{"formula": "4H-SiC", "case": "F_C–Ti_Si, 4H polytype, -1 charge state, at the C site with 4 Si neighbors at 1.89 Å and the Si site with 4 C neighbors at 1.89–1.90 Å", "xc": "r²SCAN", "remark": "such values missed their lab check; the frozen core may make Si's shifts 10 to 20% too large", "initial-state Si 2p BE shift vs. pristine bulk (one atom, 2.3 Å from defect center) [eV]": -0.90, "initial-state Si 2p BE shift vs. pristine bulk (one atom, 2.4 Å from defect center) [eV]": -1.01, "initial-state Si 2p BE shift vs. pristine bulk (one atom, 2.5 Å from defect center) [eV]": 0.35, "initial-state Si 2p BE shift vs. pristine bulk (one atom, 3.0 Å from defect center) [eV]": -0.32, "initial-state Si 2p BE shift vs. pristine bulk (one atom, 3.3 Å from defect center) [eV]": -0.52, "Si 2p binding energy shift from the defect-free crystal in the initial-state approximation, for one atom 3.4 Å from the defect centre (lower value of 2 site types at this distance) [eV]": -0.53}
{"formula": "HfSiO₄", "sg": "I4₁/amd", "case": "vanadium-for-Hf substitution, charge state +1", "xc": "r²SCAN", "remark": "such values missed their lab check; the frozen core may make Si's shifts 10 to 20% too large", "initial-state Si 2p core-level binding-energy shift relative to the perfect crystal, averaged over 2 atoms 3.0 Å from the defect center [eV]": 0.38, "initial-state Si 2p core-level binding-energy shift relative to the perfect crystal, averaged over 4 atoms 3.5 Å from the defect center [eV]": 0.51}